First-principles data

Li2MnBr6 (P-31m) | HSE06 hybrid DFT | computed monolayer band gap 1.44 eV
KLiSnS2 (C2/m) | HSE06 hybrid DFT | computed monolayer band gap 2.92 eV
CuGaF6 (C2/m) | HSE06 hybrid DFT | computed monolayer band gap 4.03 eV
Cr3Nb5Se20 (Pm) | r2SCAN+rVV10 | computed monolayer band gap 0.00 eV